* Ba3Zn2Sb4 (space group C2/m): r2SCAN formation energy -0.9 eV/atom
* Bi2PdO4 (space group P4/ncc): r2SCAN formation energy -1.1 eV/atom